First-principles data

Q: What does DFT-r2SCAN give for WLaN3 [Ama2]?
A: The theoretical dE_g^dir/d ln V is 1.32 eV and the bulk modulus B is 80.3 GPa.

Q: What does r2SCAN+rVV10 give for Sn2SeS [Pmn2_1]?
A: The theoretical dE_g^dir/d ln V is 4.45 eV and the bulk modulus B is 29.6 GPa.

Q: What does r2SCAN+rVV10 give for TiP2Se6 [Fdd2]?
A: The theoretical dE_g^dir/d ln V is 0.92 eV and the bulk modulus B is 12.3 GPa.

Task: estimate the r2SCAN+U result for ZnFeO5As [P2_12_12_1].
Answer: theoretical dE_g^dir/d ln V 0.19 eV, fractional change in magnetic moment per fractional change in volume 0.04 and bulk modulus B 64.4 GPa

Task: estimate the DFT-r2SCAN result for WLaO4Cl [Pnma].
Answer: theoretical dE_g^dir/d ln V -4.20 eV and bulk modulus B 74.5 GPa

Task: estimate the DFT-r2SCAN result for SnCa2S3 [P-3m1].
Answer: theoretical dE_g^dir/d ln V 0.59 eV and bulk modulus B 60.2 GPa

Task: estimate the DFT-r2SCAN result for Eu(SCN)2 [C2/c].
Answer: theoretical dE_g^dir/d ln V 1.77 eV, fractional change in magnetic moment per fractional change in volume -0.01 and bulk modulus B 27.0 GPa

Q: What does r2SCAN+U give for FeBiSr2O6 [I4/m]?
A: The theoretical dE_g^dir/d ln V is -3.28 eV, the fractional change in magnetic moment per fractional change in volume is 0.00 and the bulk modulus B is 146 GPa.

Task: estimate the r2SCAN+rVV10 result for TeSe3O [P1].
Answer: theoretical dE_g^dir/d ln V 1.33 eV and bulk modulus B 14.3 GPa

Q: What does DFT-r2SCAN give for GaHo3S6 [Cmc2_1] (remark: 4f levels left out)?
A: The theoretical dE_g^dir/d ln V is 2.52 eV and the bulk modulus B is 71.8 GPa.

Q: What does r2SCAN+rVV10 give for Al2Te3 [Cc]?
A: The theoretical dE_g^dir/d ln V is 0.25 eV and the bulk modulus B is 29.3 GPa.

Q: What does r2SCAN+rVV10 give for C28H32Br2CuN8O2 [P-1]?
A: The theoretical dE_g^dir/d ln V is 0.62 eV and the bulk modulus B is 13.1 GPa.

Q: What does DFT-r2SCAN give for VSrN2 [P2_1/c]?
A: The theoretical dE_g^dir/d ln V is 1.69 eV and the bulk modulus B is 92.2 GPa.

Task: estimate the DFT-r2SCAN result for CuMgAs [Pnma].
Answer: theoretical dE_g^dir/d ln V -4.75 eV and bulk modulus B 86.9 GPa

Task: estimate the DFT-r2SCAN result for BPSe4 [I-4].
Answer: theoretical dE_g^dir/d ln V -0.58 eV and bulk modulus B 31.3 GPa

Q: What does r2SCAN+U give for V2GaO5 [C2/c]?
A: The theoretical dE_g^dir/d ln V is -2.19 eV, the fractional change in magnetic moment per fractional change in volume is 0.26 and the bulk modulus B is 150 GPa.